Calculated properties

formula & case & theory & remark & result \\
\hline
P-4m2 Si$_3$Ge doped with 1.5×10²¹ cm⁻³ B (4.17% of the Si sites) & ordered alloy, periodic array of neutral dopants, site beside 4 Si, at the undoped r2SCAN lattice, site symmetry -42m, no spin-orbit coupling & LAK on r²SCAN geometries & not checked against measurements; another form is close in energy, and other methods may prefer it & doping-induced valence band edge shift (aligned at the host cores) 0.155 eV; spectral weight retained by the valence band edge 99 %; fraction of the valence band edge state on boron 3.6 %; CBM shift upon doping, with host-core alignment 0.057 eV; spectral weight P$_{Km}$(k) of the conduction band edge state 99 %; B contribution to the conduction band minimum 0.0 % \\
Sb-doped InGaZnO$_4$ (R3m, 11.1% of Zn sites substituted, 1.4×10²¹ cm⁻³) & gallium and zinc occupying different crystal layers, neutral dopant superlattice, r2SCAN cell parameters of the undoped host, SOC excluded & DFT-r2SCAN & not checked against measurements & doping-induced valence band edge shift (aligned at the host cores) -0.157 eV; spectral weight retained by the valence band edge 78 %; fraction of the valence band edge state on antimony 0.3 %; CBM shift upon doping, with host-core alignment 0.580 eV; spectral weight P$_{Km}$(k) of the conduction band edge state 52 %; Sb contribution to the conduction band minimum 15 % \\
P-4m2 Si$_3$Ge doped with 1.5×10²¹ cm⁻³ N (12.5% of the Ge sites) & ordered alloy, periodic array of neutral dopants, at the undoped r2SCAN lattice, site symmetry m, no spin-orbit coupling & TASK on r²SCAN geometries & not checked against measurements; another form is close in energy, and other methods may prefer it & doping-induced valence band edge shift (aligned at the host cores) -0.106 eV; spectral weight retained by the valence band edge 78 %; fraction of the valence band edge state on nitrogen 3.4 %; energy of the minority-spin valence band edge relative to the majority-spin edge -0.027 eV; CBM shift upon doping, with host-core alignment -0.072 eV; spectral weight P$_{Km}$(k) of the conduction band edge state 53 % \\
4H-SiC (P63mc) with a substitutional Ga concentration of 1.3×10²¹/cm³ (2.78% of Si lattice sites) & periodically repeated neutral dopants, h site coordinated by 4 C, r2SCAN lattice constants of the pristine host, site symmetry 3m, no SOC & DFT-r2SCAN & not checked against measurements; another form is close in energy, and other methods may prefer it & doping-induced valence band edge shift (aligned at the host cores) 0.157 eV; spectral weight retained by the valence band edge 80 %; fraction of the valence band edge state on gallium 5.7 %; CBM shift upon doping, with host-core alignment 0.096 eV; spectral weight P$_{Km}$(k) of the conduction band edge state 98 %; Ga contribution to the conduction band minimum 0.9 % \\
bulk InAs (F-43m) in which 3.12% of the indium sites are occupied by carbon (impurity density 5.6×10²⁰ cm⁻³) & neutral dopants in a periodic supercell, lattice constants fixed at the undoped r2SCAN+rVV10 values, without SOC & DFT-r2SCAN & not checked against measurements; its carriers are neither clearly free nor bound & doping-induced valence band edge shift (aligned at the host cores) -0.029 eV; spectral weight retained by the valence band edge 94 %; fraction of the valence band edge state on carbon 0.3 % \\
bulk GaN (P63mc) in which oxygen occupies 2.78% of the nitrogen positions (impurity density 1.2×10²¹ cm⁻³) & periodic charge-neutral doping, pristine r2SCAN lattice constants, SOC not included & LAK on r²SCAN geometries & not checked against measurements & doping-induced valence band edge shift (aligned at the host cores) -0.053 eV; spectral weight retained by the valence band edge 95 %; fraction of the valence band edge state on oxygen 0.4 %; CBM shift upon doping, with host-core alignment -0.196 eV; spectral weight P$_{Km}$(k) of the conduction band edge state 96 %; O contribution to the conduction band minimum 2.3 % \\
bulk InP (F-43m) in which 3.7% of the indium sites are occupied by germanium (impurity density 7.3×10²⁰ cm⁻³) & neutral dopants in a periodic supercell, lattice constants fixed at the undoped r2SCAN+rVV10 values, without SOC & HSE06 on r²SCAN geometries & not checked against measurements & doping-induced valence band edge shift (aligned at the host cores) -0.041 eV; spectral weight retained by the valence band edge 98 %; fraction of the valence band edge state on germanium 0.3 %; CBM shift upon doping, with host-core alignment -0.454 eV; spectral weight P$_{Km}$(k) of the conduction band edge state 53 %; Ge contribution to the conduction band minimum 15 % \\
In2O3 (Ia-3) with Zr on 3.12% of the In sites (9.5×10²⁰ cm⁻³) & periodic array of neutral dopants, site beside 6 O, at the undoped r2SCAN lattice, site symmetry 2, no spin-orbit coupling & DFT-r2SCAN & not checked against measurements; another form is close in energy, and other methods may prefer it & doping-induced valence band edge shift (aligned at the host cores) -0.052 eV; spectral weight retained by the valence band edge 95 %; fraction of the valence band edge state on zirconium 0.1 %; CBM shift upon doping, with host-core alignment 0.048 eV; spectral weight P$_{Km}$(k) of the conduction band edge state 97 %; Zr contribution to the conduction band minimum 0.5 % \\
4H-SiC (P63mc) with a substitutional N concentration of 1.0×10²¹/cm³ (2.08% of Si lattice sites) & periodically repeated neutral dopants, h site coordinated by 4 C, r2SCAN lattice constants of the pristine host, site symmetry 3m, no SOC & DFT-r2SCAN & not checked against measurements; another form is close in energy, and other methods may prefer it & doping-induced valence band edge shift (aligned at the host cores) -0.013 eV; spectral weight retained by the valence band edge 97 %; fraction of the valence band edge state on nitrogen 0.3 %; energy of the minority-spin valence band edge relative to the majority-spin edge 0.012 eV; CBM shift upon doping, with host-core alignment 0.051 eV; spectral weight P$_{Km}$(k) of the conduction band edge state 95 % \\
zinc-blende SiC (3C, F-43m) with 3.7% Sb substitution on the Si sublattice (1.8×10²¹ dopants/cm³) & periodic charge-neutral doping, pristine r2SCAN lattice constants, SOC not included & LAK on r²SCAN geometries & not checked against measurements & doping-induced valence band edge shift (aligned at the host cores) -0.067 eV; spectral weight retained by the valence band edge 99 %; fraction of the valence band edge state on antimony 2.0 %; CBM shift upon doping, with host-core alignment -0.152 eV; spectral weight P$_{Km}$(k) of the conduction band edge state 99 %; Sb contribution to the conduction band minimum 9.5 % \\
R3m InGaZnO$_4$ with Y substituted for 6.25% of the Ga atoms (7.7×10²⁰ cm⁻³) & gallium and zinc occupying different crystal layers, neutral dopant superlattice, r2SCAN cell parameters of the undoped host, SOC excluded & DFT-r2SCAN & not checked against measurements & doping-induced valence band edge shift (aligned at the host cores) 0.010 eV; spectral weight retained by the valence band edge 98 %; fraction of the valence band edge state on yttrium 0.1 %; CBM shift upon doping, with host-core alignment 0.081 eV; spectral weight P$_{Km}$(k) of the conduction band edge state 96 %; Y contribution to the conduction band minimum 0.7 % \\
Si (Fd-3m) with B on 0.781% of the Si sites (3.9×10²⁰ cm⁻³) & periodic array of neutral dopants, at the undoped r2SCAN lattice, no spin-orbit coupling & DFT-r2SCAN & not checked against measurements & doping-induced valence band edge shift (aligned at the host cores) 0.046 eV; spectral weight retained by the valence band edge 99 %; fraction of the valence band edge state on boron 1.3 %; CBM shift upon doping, with host-core alignment 0.035 eV; spectral weight P$_{Km}$(k) of the conduction band edge state 100 %; B contribution to the conduction band minimum 0.3 % \\
hexagonal MoSe$_2$ (2H, P63/mmc) with 6.25% Cl occupancy of the Se site (2.0×10²¹ Cl atoms/cm³) & neutral dopants periodically arranged in the layered bulk, cell fixed to the undoped r2SCAN+rVV10 one, spin-orbit interaction omitted & TASK on r²SCAN+rVV10 geometries & not checked against measurements; its carriers are neither clearly free nor bound & doping-induced valence band edge shift (aligned at the host cores) -0.057 eV; spectral weight retained by the valence band edge 97 %; fraction of the valence band edge state on chlorine 0.5 %; energy of the minority-spin valence band edge relative to the majority-spin edge 0.087 eV \\
zinc-blende SiC (3C, F-43m) containing 7.6×10²⁰ Bi atoms/cm³ in place of 1.56% of the Si atoms & periodic charge-neutral doping, pristine r2SCAN lattice constants, SOC not included & HSE06 on r²SCAN geometries & not checked against measurements & doping-induced valence band edge shift (aligned at the host cores) -0.031 eV; spectral weight retained by the valence band edge 98 %; fraction of the valence band edge state on bismuth 0.7 %; CBM shift upon doping, with host-core alignment -0.051 eV; spectral weight P$_{Km}$(k) of the conduction band edge state 98 %; Bi contribution to the conduction band minimum 2.8 % \\
SnO$_2$ (tetragonal, P42/mnm) with 4.17% Ta occupancy of the Sn site (1.1×10²¹ cm⁻³) & periodic charge-neutral doping, pristine r2SCAN lattice constants, SOC not included & DFT-r2SCAN & not checked against measurements & doping-induced valence band edge shift (aligned at the host cores) -0.045 eV; spectral weight retained by the valence band edge 99 %; fraction of the valence band edge state on tantalum 0.0 %; CBM shift upon doping, with host-core alignment 0.074 eV; spectral weight P$_{Km}$(k) of the conduction band edge state 97 %; Ta contribution to the conduction band minimum 1.1 % \\
β-Ga$_2$O$_3$:H (C2/m) with [H] = 3.2×10²¹ cm⁻³ (5.56% of the O sites) & periodic neutral impurity centers of C$_s$ symmetry, first shell of 3 Ga with 1 in tetrahedral coordination, pristine r2SCAN lattice vectors, non-SOC calculation & HSE06 on r²SCAN geometries & not checked against measurements; another form is close in energy, and other methods may prefer it; its carriers are neither clearly free nor bound & doping-induced valence band edge shift (aligned at the host cores) -0.098 eV; spectral weight retained by the valence band edge 82 %; fraction of the valence band edge state on hydrogen 0.2 %; CBM shift upon doping, with host-core alignment 0.268 eV; spectral weight P$_{Km}$(k) of the conduction band edge state 90 %; H contribution to the conduction band minimum 3.0 % \\
zinc-blende SiC (3C, F-43m) containing 7.6×10²⁰ Te atoms/cm³ in place of 1.56% of the Si atoms & periodic charge-neutral doping, pristine r2SCAN lattice constants, SOC not included & DFT-r2SCAN & not checked against measurements & doping-induced valence band edge shift (aligned at the host cores) -0.045 eV; spectral weight retained by the valence band edge 97 %; fraction of the valence band edge state on tellurium 0.2 %; CBM shift upon doping, with host-core alignment -0.129 eV; spectral weight P$_{Km}$(k) of the conduction band edge state 98 %; Te contribution to the conduction band minimum 8.4 % \\
bulk ZnO (P63mc) in which tantalum occupies 2.78% of the zinc positions (impurity density 1.2×10²¹ cm⁻³) & neutral dopants in a periodic supercell, lattice constants fixed at the undoped r2SCAN values, 3m site symmetry, without SOC & HSE06 on r²SCAN geometries & not checked against measurements; its carriers are neither clearly free nor bound & doping-induced valence band edge shift (aligned at the host cores) -0.039 eV; spectral weight retained by the valence band edge 77 %; fraction of the valence band edge state on tantalum 0.1 % \\
C2/m β-Ga$_2$O$_3$ with 1.67% Sc substitution on the Ga sublattice (6.3×10²⁰ dopants/cm³) & neutral impurity under periodic boundary conditions, site surrounded by 6 O, cell held at the undoped r2SCAN lattice, without spin-orbit coupling & TASK on r²SCAN geometries & not checked against measurements & doping-induced valence band edge shift (aligned at the host cores) -0.008 eV; spectral weight retained by the valence band edge 99 %; fraction of the valence band edge state on scandium 0.1 %; CBM shift upon doping, with host-core alignment 0.057 eV; spectral weight P$_{Km}$(k) of the conduction band edge state 98 %; Sc contribution to the conduction band minimum 0.2 % \\
Si$_3$Ge (space group P-4m2) in which B replaces 3.12% of the Ge atoms (3.8×10²⁰ cm⁻³) & periodically doped ordered alloy, neutral impurities, r2SCAN cell parameters from before doping, excluding SOC & TASK on r²SCAN geometries & not checked against measurements & doping-induced valence band edge shift (aligned at the host cores) 0.039 eV; spectral weight retained by the valence band edge 99 %; fraction of the valence band edge state on boron 1.0 %; CBM shift upon doping, with host-core alignment 0.042 eV; spectral weight P$_{Km}$(k) of the conduction band edge state 99 %; B contribution to the conduction band minimum 0.3 % \\
β-Ga2O3 (C2/m) with Sn on 2.5% of the Ga sites (9.5×10²⁰ cm⁻³) & periodic array of neutral dopants, site beside 6 O, at the undoped r2SCAN lattice, no spin-orbit coupling & TASK on r²SCAN geometries & not checked against measurements & doping-induced valence band edge shift (aligned at the host cores) -0.039 eV; spectral weight retained by the valence band edge 97 %; fraction of the valence band edge state on tin 0.0 %; CBM shift upon doping, with host-core alignment -0.138 eV; spectral weight P$_{Km}$(k) of the conduction band edge state 98 %; Sn contribution to the conduction band minimum 3.8 % \\
SnO2 (P42/mnm) with Nb on 6.25% of the Sn sites (1.7×10²¹ cm⁻³) & periodic array of neutral dopants, at the undoped r2SCAN lattice, no spin-orbit coupling & HSE06 on r²SCAN geometries & not checked against measurements & doping-induced valence band edge shift (aligned at the host cores) 0.024 eV; spectral weight retained by the valence band edge 99 %; fraction of the valence band edge state on niobium 0.0 %; energy of the minority-spin valence band edge relative to the majority-spin edge -0.008 eV; CBM shift upon doping, with host-core alignment 0.270 eV; spectral weight P$_{Km}$(k) of the conduction band edge state 78 % \\
P-doped 2H-MoS$_2$ (P63/mmc) with 1% of S sites substituted (3.7×10²⁰ cm⁻³) & neutral dopants periodically arranged in the layered bulk, cell fixed to the undoped r2SCAN+rVV10 one, spin-orbit interaction omitted & LAK on r²SCAN+rVV10 geometries & not checked against measurements & doping-induced valence band edge shift (aligned at the host cores) 0.051 eV; spectral weight retained by the valence band edge 96 %; fraction of the valence band edge state on phosphorus 1.9 %; CBM shift upon doping, with host-core alignment 0.013 eV; spectral weight P$_{Km}$(k) of the conduction band edge state 99 %; P contribution to the conduction band minimum 0.1 % \\
bulk InP (F-43m) in which 3.12% of the phosphorus sites are occupied by sulfur (impurity density 6.1×10²⁰ cm⁻³) & neutral dopants in a periodic supercell, lattice constants fixed at the undoped r2SCAN+rVV10 values, without SOC & DFT-r2SCAN & not checked against measurements & doping-induced valence band edge shift (aligned at the host cores) -0.065 eV; spectral weight retained by the valence band edge 98 %; fraction of the valence band edge state on sulfur 1.2 %; CBM shift upon doping, with host-core alignment -0.115 eV; spectral weight P$_{Km}$(k) of the conduction band edge state 96 %; S contribution to the conduction band minimum 2.0 % \\